BaPbTi2O6 (space group I4mm)
functional: PW91
theoretical smallest direct gap: 2.088 eV

ScGaAl₂N₄ (space group Pm, #6)
functional: r2SCAN
lowest optical phonon at the zone centre (negative if imaginary): 152.9 cm⁻¹
mean electronic relative permittivity: 5.112
long-wavelength refractive index (mean over directions): 2.261

Ta₂CS (space group Amm2, #38)
functional: MACE-MPA-0 (machine-learned potential)
volume: 14.3 Å³ per atom

AgCu3O2 (space group Cmce)
functional: LDA
theoretical smallest direct gap: 0.558 eV

Cd₂SSe (space group Cm, #8)
functional: PBEsol
remark: doubtful: it includes the strain energy of another functional's geometry
energy relative to the Pm order: 3.177 meV/atom

InGa₂As₂P (space group P3m1, #156)
functional: PBEsol+D3(BJ)
volume: 23.1 Å³ per atom

PbSiCSn (space group P3m1, #156), pressure: 4 GPa
functional: rev-vdW-DF2
lattice constant a: 3.237 Å
lattice constant c: 25.47 Å
density: 7.888 g/cm³
mean distance to the nearest neighbour: 2.406 Å
shortest distance from C to its first shell of neighbours: 1.928 Å
longest distance from C to its first shell of neighbours: 2.187 Å

AgCu₂Al (space group Imm2, #44)
functional: PBEsol
formation energy: -0.11 eV per atom